With DFT (r2SCAN), we obtain for Zr substituting for Y (next to 3 Bi, 2 Ga and 10 Y) in Y10Ga3Bi3 (P-62m) (1 in 20) an average DOS within approximately ±0.4 eV of the Fermi level of 0.631 states/eV per atom.
With DFT (LDA), we obtain for ScNbFeGe2 (C2/m, #12) (remark: doubtful: the average over energy may be far from the value at the Fermi level itself, and can even change the other way) an average DOS within approximately ±0.4 eV of the Fermi level of 0.736 states/eV per atom.
Calculations on ZrTa2Al4 (I4/mmm, #139) with DFT-PBEsol yield an average DOS within approximately ±0.4 eV of the Fermi level of 0.420 states/eV per atom.
With r²SCAN+SOC, we obtain for a La-for-Ca substitution (La_Ca) in Ca2RhAl3 (R-3m, #166) (1 out of 8) an average DOS within approximately ±0.4 eV of the Fermi level of 0.488 states/eV per atom.
With OFR2, we obtain for neutral antisite Mn on the Ga sublattice (Mn_Ga) in MoMnGaN (P-3m1, #164) (calculated in a cell of 32 atoms) an average DOS within approximately ±0.4 eV of the Fermi level of 0.606 states/eV per atom, a spin polarization near the Fermi level of -26.56 %, a M_tot per cell of 18.44 μB and a largest local spin magnetic moment μ_spin of 3.375 μB.
Calculations on a Mo-for-Ru substitution (Mo_Ru) in B2 TiRu (1 out of 16) with r²SCAN+SOC yield an average DOS within approximately ±0.4 eV of the Fermi level of 0.290 states/eV per atom.
Calculations on a Fe-for-Co substitution (Fe_Co) (next to 8 Co and 4 Rh) in Rh4Co5 (I4/mmm, #139) (1 out of 15) with DFT (r2SCAN) yield an average DOS within approximately ±0.4 eV of the Fermi level of 0.911 states/eV per atom, a spin polarization near the Fermi level of -45.62 %, a M_tot per cell of 42.72 μB and a largest local spin magnetic moment μ_spin of 3.184 μB.
With r²SCAN+SOC, we obtain for a neutral Mg vacancy (V_Mg) in CaMg2La (Fm-3m, #225) (calculated in a cell of 32 atoms) an average DOS within approximately ±0.4 eV of the Fermi level of 0.851 states/eV per atom.
With DFT-PBEsol, we obtain for a Cr-for-vanadium substitution (Cr_V) in V2CS (P63/mmc, #194) (1 out of 16) an average DOS within approximately ±0.4 eV of the Fermi level of 0.737 states/eV per atom, a spin polarization near the Fermi level of 3.52 % and a largest local spin magnetic moment μ_spin of 0.784 μB.
With DFT (r2SCAN), we obtain for N substituting for Ni (site 1 of 2) in SrNi4O8 (R-3m) (6.25% N) (remark: doubtful: the cells may differ in a second way, such as a distortion that only some of them made, so their differences needn't come from the stated change) an average DOS within approximately ±0.4 eV of the Fermi level of 0.287 states/eV per atom and a largest local spin magnetic moment μ_spin of 0.915 μB.
With hybrid DFT (HSE06), we obtain for a Pd-for-Ni substitution (Pd_Ni) (site 3 of 3) in LaY2Ni9 (C2/m, #12) (1 out of 27) an average DOS within approximately ±0.4 eV of the Fermi level of 0.548 states/eV per atom.
Calculations on Y3WO7 (C2221, #20) with MS-B86bl yield an average DOS within approximately ±0.4 eV of the Fermi level of 0.241 states/eV per atom.
With DFT-PBEsol, we obtain for a Mg-for-Ag substitution (Mg_Ag) in SrAg2Al5 (Immm, #71) (1 out of 8) an average DOS within approximately ±0.4 eV of the Fermi level of 0.305 states/eV per atom.
With r²SCAN+SOC, we obtain for a Zn-for-Al substitution (Zn_Al) in Fe4AlSi3 (P4/mmm, #123) (1 out of 4) an average DOS within approximately ±0.4 eV of the Fermi level of 0.506 states/eV per atom.
Calculations on neutral antisite Sc on the Zr sublattice (Sc_Zr) in Sc3Zr3FeBi2 (P-62m, #189) (calculated in a cell of 27 atoms) with hybrid DFT (HSE06) (remark: doubtful: the cells may differ in a second way, such as a distortion that only some of them made, so their differences needn't come from the stated change) yield an average DOS within approximately ±0.4 eV of the Fermi level of 0.637 states/eV per atom.
Calculations on a Co-for-Ir substitution (Co_Ir) (next to 6 Al, 4 Ir, 2 Ru and 2 Ti) in Ti2Ru3Ir3Al4 (Imm2, #44) (1 out of 6) with DFT (LDA) yield an average DOS within approximately ±0.4 eV of the Fermi level of 0.329 states/eV per atom.